DFT (r2SCAN) run on SrBaMgPAs (space group Cmc21, orthorhombic) finished: formation enthalpy = -1.2 eV atom⁻¹
PET-MAD-S 1.6 (machine-learned potential) run on ZrNb2W3 (space group P4/mmm, tetragonal) finished: formation enthalpy = 0.1 eV atom⁻¹
hybrid DFT (HSE06) run on ordered In0.5Al0.5Pb (space group P4/mmm, tetragonal) (remark: doubtful: it relaxed to a cell whose proportions differ from the given one's by over 8%) finished: formation enthalpy = 0.1 eV atom⁻¹
MS2 run on Ba4SeSH4 (space group Cmmm, orthorhombic) (remark: doubtful: it includes the strain energy of another functional's geometry) finished: formation enthalpy = -1.2 eV atom⁻¹
MACE-MPA-0 (machine-learned potential) run on Mn2FeIn (space group F-43m, cubic) (remark: not the ground state) finished: formation enthalpy = 0.2 eV atom⁻¹
DFT-PBEsol run on Cd2GaAl2 (space group P2/m) finished: formation enthalpy = 0.1 eV atom⁻¹
MS1 run on Ta3Nb2W (space group Cmmm) finished: formation enthalpy = 0.0 eV atom⁻¹
DFT-PBEsol run on Ga5AlP3N3 (space group P3m1, trigonal) finished: formation enthalpy = -0.3 eV atom⁻¹
hybrid DFT (HSE06) run on PdNiGeSi (space group Pmc21, orthorhombic) finished: formation enthalpy = -0.5 eV atom⁻¹
r2SCAN+D3(BJ)-ATM run on In3Ga3Sb2As4 (space group Cm, monoclinic) finished: formation enthalpy = -0.3 eV atom⁻¹
hybrid DFT (HSE06) run on SnV3C2Ge2 (space group Pmm2, orthorhombic) (remark: doubtful: the cell isn't fully relaxed) finished: formation enthalpy = 0.4 eV atom⁻¹
MACE-MPA-0 (machine-learned potential) run on CsRbK2MgAs2 (space group R3m, rhombohedral) finished: formation enthalpy = -0.4 eV atom⁻¹
revTPSS run on MgCu2GeTe3Se (space group Cm, monoclinic) (remark: doubtful: it includes the strain energy of another functional's geometry) finished: formation enthalpy = -0.3 eV atom⁻¹
PET-OMat-S (machine-learned potential) run on CoRhPt4Al6 (space group I4/mmm, tetragonal) finished: formation enthalpy = -0.9 eV atom⁻¹
MACE-MPA-0 (machine-learned potential) run on PbLaLiSeTe2 (space group Cmcm, orthorhombic) finished: formation enthalpy = -1.1 eV atom⁻¹
optB86b-vdW run on Na3Ag2AuC6 (space group C2/m, monoclinic) finished: formation enthalpy = 0.3 eV atom⁻¹
DFT (r2SCAN) run on InGa3NAs3 (space group Cm, monoclinic) finished: formation enthalpy = -0.2 eV atom⁻¹
hybrid DFT (HSE06) run on CoPt7Ge2 (space group Cm) finished: formation enthalpy = -0.4 eV atom⁻¹
PET-MAD-S 1.6 (machine-learned potential) run on In2Ga3NAs4 (space group R3m, rhombohedral) finished: formation enthalpy = -0.3 eV atom⁻¹
hybrid DFT (HSE06) run on ZnB2O4 (space group C2/c) (remark: doubtful: it includes the strain energy of another functional's geometry) finished: formation enthalpy = -2.2 eV atom⁻¹
DFT (r2SCAN) run on ordered Ga0.75Al0.25Sb (space group P3m1, trigonal) finished: formation enthalpy = -0.2 eV atom⁻¹
LAK run on BePb2SSe2 (space group P-3m1, trigonal) finished: formation enthalpy = -0.4 eV atom⁻¹
hybrid DFT (HSE06) run on ordered RbKSe0.25S0.75 (space group Pm, monoclinic) finished: formation enthalpy = -1.1 eV atom⁻¹
PET-OMAD-S (machine-learned potential) run on ordered PbHg2Se1.5S1.5 (space group P1, triclinic) finished: formation enthalpy = -0.2 eV atom⁻¹